Computed values

compound; space group; system; functional; remark; result
gaseous ZrCpF3; -; name: (cyclopentadienyl)trifluorozirconium; G0W0@ωB97X-D3(BJ)//ωB97X-D3(BJ); not checked against measurements; "binding energy of occupied level 7, counted from the highest, with levels of like energy grouped 14.9 eV; binding energy of occupied level 8, counted from the highest, with levels of like energy grouped 15.3 eV; binding energy of occupied level 9, counted from the highest, with levels of like energy grouped 18.4 eV; binding energy of occupied level 10, counted from the highest, with levels of like energy grouped 18.9 eV; binding energy of occupied level 11, counted from the highest, with levels of like energy grouped 23.4 eV; binding energy of occupied level 12, counted from the highest, with levels of like energy grouped 27.9 eV"
amorphous Ga-Zn-O with Ga:Zn = 5:1; -; H on metal at an O vacancy holding two H (charge 0); HSE06 on r2SCAN geometries; "such values missed their lab check, which had only other elements; a learned potential made the glass; some sites include a lasting rearrangement of the glass"; "mean magnitude of the ²H quadrupolar coupling constant C_Q over 16 sites 0.077 MHz; unsigned quadrupolar coupling C_Q of the ²H nucleus, lowest value among 16 sites 0.038 MHz; max. absolute ²H QCC (C_Q, 16 sites) 0.105 MHz; ²H NQCC (C_Q) magnitude scatter (1σ, N = 16 sites) 0.019 MHz; site-averaged ²H quadrupolar coupling magnitude abs(C_Q) over 3 sites bonded to 1 Ga 0.076 MHz; site-averaged ²H quadrupolar coupling magnitude abs(C_Q) over 9 sites bonded to 2 Ga 0.076 MHz"
amorphous In-Zn oxide (In:Zn = 1:5); -; metal with a share of the trapped electrons at an O vacancy (charge 0); LAK ΔSCF on r2SCAN geometries; "not checked against measurements; a learned potential made the glass; some sites may ionize in a larger cell; some sites include a lasting rearrangement of the glass"; "Zn 2p ⟨ΔE_b⟩ over 29 Zn sites (zero at the mean Zn binding energy of the film without defects) 0.03 eV; Zn 2p XPS binding-energy shift from the element's average in the defect-free film (lowest of 29 sites occupied by Zn) -0.52 eV; Zn 2p core-level shift (CLS) from the mean Zn 2p BE of the defect-free film, maximum across the 29 sites that are Zn 0.73 eV; Zn 2p ΔBE spread (1σ over the 29 selected sites that are Zn) 0.33 eV; ΔE_B(Zn 2p) relative to the Zn average in the defect-free film (mean of the 4 sites coordinated to 2 O) 0.54 eV; ΔE_B(Zn 2p) relative to the Zn average in the defect-free film (mean of the 25 sites coordinated to 3 O) -0.05 eV"
initially bare Si(111), with adatoms and rest atoms (2×2), after adsorbing 11.7 F per nm²; -; removal of one surface atom as SiF3(g), 1.53 nm² cell; r2SCAN+rVV10; "not checked against measurements; a rebuilt layer, which a real surface needn't reach; an upper bound"; E_rem, lowest value among the sites found, any ligands sourced from the surface 3.14 eV
monoclinic HfO2; P21/c; vacancy of Hf next to a vacancy of O, on the O site with 3 Hf neighbours at a mean 2.08 Å, net spin 1 μB at charge -1 and 0 μB at charge -2; HSE06; "one charge is never the lowest (negative U); such values missed their lab check"; "ΔE_rel at q = -1, initial geometry q = -2 1.26 eV; S (q = -1, from the q = -2 geometry) 37; effective mode energy in charge state -1, one-dimensional -1/-2 configuration coordinate 29 meV; ΔE_rel at q = -2, initial geometry q = -1 1.65 eV; S (q = -2, from the q = -1 geometry) 46; effective mode energy in charge state -2, one-dimensional -1/-2 configuration coordinate 32 meV"
Mo(110), with half a layer of O in threefold hollows (2×1); -; one impact of a neutral 25 eV Ar atom, incident along the normal, aimed at a point 0.1 Å from the highest atom, which is O, on a line that passes 0.10 Å from O 1.1 Å above the top and 1.65 Å from Mo at the top, slab at 0 K; r2SCAN molecular dynamics; "not checked against measurements; one trajectory, not a mean"; "outgoing kinetic energy of the scattered argon projectile 1.53 eV; fraction of incident energy retained by the reflected Ar 6.1 %; final polar angle of the scattered Ar atom relative to the surface normal 6 degrees; deflection angle of the reflected Ar from its incoming direction 174 degrees"
Al2O3 (amorphous) between the (110) faces of two tungsten electrodes; -; model's only W atom bonded to eight W and two O in the electrode in a stack; PBEsol on r2SCAN geometries; "atoms' shifts narrowly missed their lab check; one small model of the interface; the stack has a lower, rebuilt form"; W 4f ΔBE (initial state, ref. mean line inside the electrode) 0.36 eV
bare MgO(100); -; "F atom (bonded to C, and to Mg of the surface; F-C 1.52 Å, F-surface Mg 2.08 Å) of intact adsorbed hexafluorobutadiene, coverage 0.71 per nm²"; HSE06 ΔSCF on r2SCAN+rVV10 geometries; "its lab check passed, but had no case like this; at best metastable, as a reacted form is lower"; F 1s core-level binding energy (CLBE, from the surface's pre-adsorption vacuum level, aligned to one measured peak) 690.11 eV